{"formula": "4H-SiC", "sg": "P6_3mc, hexagonal", "case": "Be–N complex (Be_Si–N_C), most favourable atomic arrangement for each defect charge", "xc": "DD-r2SCAN", "remark": "not checked against measurements", "lowest principal value of the elastic dipole (positive if it expands the crystal) (charge 0) [eV]": -7.8, "middle principal value of the elastic dipole (positive if it expands the crystal) (charge 0) [eV]": -3.9, "highest principal value of the elastic dipole (positive if it expands the crystal) (charge 0) [eV]": -2.9}
{"formula": "monoclinic HfO2", "sg": "P2_1/c, monoclinic", "case": "N–Sn complex (N_O–Sn_Hf), most favourable atomic arrangement for each defect charge", "xc": "DFT (r2SCAN)", "remark": "the supercell may bias an open shell's anisotropy; not checked against measurements", "lowest principal value of the elastic dipole (positive if it expands the crystal) (charge +2, Fermi level at the valence band top) [eV]": -1.1, "middle principal value of the elastic dipole (positive if it expands the crystal) (charge +2, Fermi level at the valence band top) [eV]": 4.9, "highest principal value of the elastic dipole (positive if it expands the crystal) (charge +2, Fermi level at the valence band top) [eV]": 10.1}